gaseous Mg(thd)2, name: bis(2,2,6,6-tetramethyl-3,5-heptanedionato)magnesium
functional: binary-encounter-Bethe (BEB) theory on Hartree-Fock orbitals with an ωB97M-V threshold
remark: not checked against measurements
total electron-impact ionization cross section Q_ion(70 eV): 59.1 Å²
total electron-impact ionization cross section Q_ion(100 eV): 58.4 Å²
total electron-impact ionization cross section Q_ion(200 eV): 47.2 Å²
total electron-impact ionization cross section Q_ion(500 eV): 28.0 Å²
total electron-impact ionization cross section Q_ion(1000 eV): 17.1 Å²

gaseous ZnO, name: zinc monoxide
functional: binary-encounter-Bethe (BEB) theory on Hartree-Fock orbitals with an ωB97M-V threshold
remark: not checked against measurements; its ionization threshold is unsure; spin-contaminated
total electron-impact ionization cross section Q_ion(70 eV): 4.28 Å²
total electron-impact ionization cross section Q_ion(100 eV): 4.34 Å²
total electron-impact ionization cross section Q_ion(200 eV): 3.84 Å²
total electron-impact ionization cross section Q_ion(500 eV): 2.61 Å²
total electron-impact ionization cross section Q_ion(1000 eV): 1.71 Å²